First-principles data

CoF6Fe in P-1 by r²SCAN+U => density ρ 3.51 g/cm³, energy above the convex hull of competing phases 13 meV/atom
GaN4NaSi2 in Pc by r²SCAN => density ρ 3.98 g/cm³, energy above the convex hull of competing phases 91 meV/atom, cohesive energy 5.04 eV atom⁻¹
Ce2Co3Ga in R-3m by GGA-PBE => density ρ 9.16 g/cm³, energy above the convex hull of competing phases 75 meV/atom, cohesive energy 4.73 eV atom⁻¹, total DOS at the Fermi energy 1.34 per eV per atom
Co2Cs2O5 in P63 by r²SCAN+U => density ρ 3.93 g/cm³, energy above the convex hull of competing phases 106 meV/atom
Th3Ru4Os2P6 in I4/mmm by r²SCAN => density ρ 10.75 g/cm³, energy above the convex hull of competing phases 70 meV/atom, cohesive energy 6.29 eV atom⁻¹, total DOS at the Fermi energy 0.43 per eV per atom
CrCs4P4Si in P2/m by r²SCAN+rVV10 => density ρ 3.70 g/cm³, energy above the convex hull of competing phases 82 meV/atom, cohesive energy 3.10 eV atom⁻¹
MnPd3Te4 in P-3m1 by r²SCAN => density ρ 8.27 g/cm³, energy above the convex hull of competing phases 56 meV/atom, cohesive energy 3.45 eV atom⁻¹, total DOS at the Fermi energy 0.53 per eV per atom
Cs9Mn5F24 in Pmmm by r²SCAN+U => density ρ 4.30 g/cm³, energy above the convex hull of competing phases 39 meV/atom
SiPH6I in Cm by r²SCAN+D4 => density ρ 2.11 g/cm³
Ba3LuS4Cl in I4/mcm by r²SCAN => density ρ 4.74 g/cm³, energy above the convex hull of competing phases 78 meV/atom, cohesive energy 5.06 eV atom⁻¹
Pd2Ru in P-3m1 by GGA-PBE => density ρ 11.73 g/cm³, energy above the convex hull of competing phases 36 meV/atom, cohesive energy 4.69 eV atom⁻¹, total DOS at the Fermi energy 1.63 per eV per atom
IrOsPa2 in Amm2 by r²SCAN => density ρ 16.44 g/cm³, energy above the convex hull of competing phases -11 meV/atom, cohesive energy 7.74 eV atom⁻¹, total DOS at the Fermi energy 0.76 per eV per atom
GePtRh in Pnma by r²SCAN => density ρ 14.00 g/cm³, energy above the convex hull of competing phases 12 meV/atom, cohesive energy 5.44 eV atom⁻¹, total DOS at the Fermi energy 0.52 per eV per atom
Ta5WB4 in P4/m by GGA-PBE => density ρ 15.03 g/cm³, energy above the convex hull of competing phases -2 meV/atom, cohesive energy 8.09 eV atom⁻¹, total DOS at the Fermi energy 0.26 per eV per atom
Au4GdPt in R3m by r²SCAN => density ρ 16.46 g/cm³, energy above the convex hull of competing phases 8 meV/atom, cohesive energy 4.46 eV atom⁻¹, total DOS at the Fermi energy 0.44 per eV per atom
Ir2O6Pr in P-31m by GGA-PBE => density ρ 8.34 g/cm³, energy above the convex hull of competing phases 17 meV/atom
LiZr2Tc in P4/mmm by r²SCAN => density ρ 6.32 g/cm³, cohesive energy 4.90 eV atom⁻¹, total DOS at the Fermi energy 0.793 per eV per atom
Mo3Te4 in R-3 by r²SCAN => density ρ 7.17 g/cm³, energy above the convex hull of competing phases -42 meV/atom, cohesive energy 4.01 eV atom⁻¹, total DOS at the Fermi energy 0.31 per eV per atom
Ba2O3Pd in Immm by GGA-PBE => density ρ 6.65 g/cm³, energy above the convex hull of competing phases -55 meV/atom, cohesive energy 4.78 eV atom⁻¹, total DOS at the Fermi energy 0.13 per eV per atom
GeScV in P4/nmm by GGA-PBEsol => density ρ 5.63 g/cm³, total DOS at the Fermi energy 1.10 per eV per atom
PtI3Cl in Cc by r²SCAN+rVV10 => density ρ 6.10 g/cm³, energy above the convex hull of competing phases 35 meV/atom, cohesive energy 2.63 eV atom⁻¹
AuFe2Mn in Pmma by r²SCAN => density ρ 10.61 g/cm³, cohesive energy 4.03 eV atom⁻¹, total DOS at the Fermi energy 0.579 per eV per atom
Cr4O12Tl3 in R3 by r²SCAN+U => density ρ 5.45 g/cm³, energy above the convex hull of competing phases 46 meV/atom
CsGaO2 in P212121 by GGA-PBEsol => density ρ 5.59 g/cm³